Simulation summary

ordered In<sub>0.5</sub>Al<sub>0.5</sub>N (010) surface (space group Pna2<sub>1</sub>, orthorhombic), 6.6 Å film | HSE06 | ionization potential: 6.17 eV
HgSnTe4Tl2 (space group I-42m, no. 121), (100) face, 4.2 Å film | mBEEF | ionization potential: 5.42 eV
LiTlZnSe<sub>2</sub> (010) surface (space group C2/m, monoclinic), 6.2 Å film | r²SCAN | ionization potential: 5.20 eV
Cs<sub>2</sub>LaAgI<sub>6</sub>, (10-10)-oriented film, about 7 Å thick, with Cl for the outermost I | SG4 | ionization potential: 4.92 eV
Rb<sub>2</sub>Te<sub>5</sub> (110) surface (space group C2/m, monoclinic), 13.5 Å film | sX-LDA | ionization potential: 4.01 eV
Cd<sub>3</sub>Se<sub>2</sub>Te (010) surface (space group Fdd2, orthorhombic), 13.2 Å film | HSE06 | ionization potential: 6.07 eV
MgAg<sub>2</sub>TiSe<sub>4</sub> (100) surface (space group I-4, tetragonal), 11.8 Å film | GGA-PBEsol | ionization potential: 5.94 eV
ordered LiBr<sub>0.5</sub>I<sub>0.5</sub> (110) surface (space group I-42d, tetragonal), 4.3 Å film | r²SCAN+D4 | ionization potential: 7.21 eV
Cs<sub>2</sub>PdS<sub>2</sub> (010) surface (space group Immm, orthorhombic), 11.0 Å film | HSE06 | ionization potential: 4.34 eV
CsBeF<sub>3</sub> (100) surface (space group P2<sub>1</sub>2<sub>1</sub>2<sub>1</sub>, orthorhombic), 4.8 Å film | HSE06 | ionization potential: 8.89 eV
alpha-thorium tetrachloride (101) surface, 11.5 Å film | HISS+SOC | ionization potential: 9.76 eV
YAgS<sub>2</sub> (11-20) surface (space group P3m1, trigonal), 6.0 Å film | HISS | ionization potential: 5.95 eV
ordered Rb<sub>0.8</sub>K<sub>0.2</sub>F (100) surface (space group I4/mmm, tetragonal), 3.9 Å film | HSE06 | ionization potential: 6.99 eV
GaAl<sub>3</sub>BAs<sub>5</sub> (11-20) surface (space group R3m, rhombohedral), 3.9 Å film | MS-PBEl | ionization potential: 5.47 eV
BaO<sub>4</sub> (100) surface (space group C2/c, monoclinic), 4.9 Å film | vdW-DF-cx | ionization potential: 4.38 eV
Al<sub>4</sub>N<sub>2</sub>PAs (11-20) surface (space group P3m1, trigonal), 3.5 Å film | r²SCAN | ionization potential: 5.88 eV
ordered Sn<sub>0.5</sub>Ge<sub>0.5</sub>Se (space group P2<sub>1</sub>/m, monoclinic), 2D form, 2 layers | HISS | ionization potential: 5.13 eV
AgCdInS<sub>3</sub> (010) surface (space group Cm, monoclinic), 4.1 Å film | r²SCAN | ionization potential: 5.88 eV
cadmium iodide (space group R-3m, rhombohedral), 2D form, 3 layers | r²SCAN+D3(BJ) | ionization potential: 6.62 eV
V<sub>2</sub>MoO<sub>6</sub> (100) surface (space group P4<sub>2</sub>/mnm, tetragonal), 4.7 Å film | r²SCAN | ionization potential: 5.46 eV
Ca<sub>3</sub>InN<sub>3</sub> (001) surface (space group Cmcm, orthorhombic), 10.0 Å film | r²SCAN | ionization potential: 3.61 eV
KHfO<sub>3</sub> (010) surface (space group C2/c, monoclinic), 11.4 Å film | r²SCAN | ionization potential: 2.15 eV
RbSbF3Br (space group P-1), (010) surface, 13.6 Å film | GGA-PBEsol | ionization potential: 5.97 eV
Cu2ZnSiSSe3 (space group Cm), (010) surface, 15.4 Å film | HSE06 | ionization potential: 6.03 eV
Sr<sub>2</sub>CaI<sub>6</sub>, V<sub>Sr</sub><sup>0</sup> center in a sheet, 45-atom cell | LDA | ionization potential: 6.49 eV
RbBS<sub>2</sub>, (11-20)-oriented film, about 8 Å thick, with Cs for the outermost Rb | TASK | ionization potential: 3.89 eV
RbCl<sub>2</sub>F (010) surface (space group Cm, monoclinic), 4.6 Å film | HSE06 | ionization potential: 7.46 eV
Fr<sub>2</sub>Na<sub>3</sub>Br<sub>5</sub> (010) surface (space group C2/m, monoclinic), 9.3 Å film | HSE06 | ionization potential: 6.63 eV
ZnSiO3 (space group Pnc2), (010) surface, 10.8 Å film | r²SCAN+D3(BJ)-ATM | ionization potential: 7.03 eV
BiSbS3 (space group C2/m), sheet, 1 layer | HSE06+D3 | ionization potential: 6.62 eV
calcium nitride chloride (11-20) surface (space group P6<sub>3</sub>/mmc, hexagonal), 5.4 Å film | r²SCAN+D3(BJ) (remark: doubtful: the result may owe much to the strain of another method's geometry) | ionization potential: 3.12 eV
In<sub>2</sub>AlN<sub>3</sub> (100) surface (space group I-4m2, tetragonal), 10.1 Å film | HSE12 | ionization potential: 6.04 eV